Computed values

crystal & system & functional & remark & initial-state oxygen 1s core-electron binding energy minus its mean value in the film without defects [eV] & initial-state O 1s core-level shift (CLS) from the same atom's binding energy in the pristine structure [eV] \\
\hline
amorphous InGaZnO4 & O atom (bonded to 1 In and 3 Zn; 3.73 Å from the defect) at interstitial H (charge -1; as a hydroxyl; nearest metals Zn at 2.3 Å, In at 2.4 Å, Zn at 2.4 Å, Zn at 2.5 Å and Zn at 2.8 Å) & r2SCAN & not checked against measurements; a learned potential made the glass; it may ionize in a larger cell; metals trap two of the electrons, and in HSE06 such forms are almost never as stable as charge +1; includes a lasting rearrangement of the glass; without the cell's charged background, about 0.2 eV higher per unit of positive charge; with the core hole its sign may differ & 0.02 & -0.25 \\